Task: estimate the B3PW91 result for SrMg5P4 (P-3m1).
Answer: computed min. direct gap 3.075 eV

Task: estimate the HSE06 result for Ti2PdTe3Se3 (R3).
Answer: computed min. direct gap 0.846 eV

Task: estimate the B3LYP result for LiYPtPb (F-43m) (on the lattice of LiYPtSn).
Answer: computed min. direct gap 1.530 eV

Q: What does r2SCAN give for AgAlTe2O8 (C2/m)?
A: The computed min. direct gap is 1.125 eV.